As1 Ga2 In1 N1 P1 (Cm) by MS2 (remark: doubtful: it includes the strain energy of another functional's geometry) => ΔE relative to the Pm ordered structure (67% unlike pairs) 5.406 meV per atom
Bi1 Ge1 Sb1 Se4 (Pm), ordering with Pm symmetry, 56% of pairs unlike by sX-LDA (remark: doubtful: it includes the strain energy of another functional's geometry) => ΔE relative to the Pm ordered structure (67% unlike pairs) -3.497 meV per atom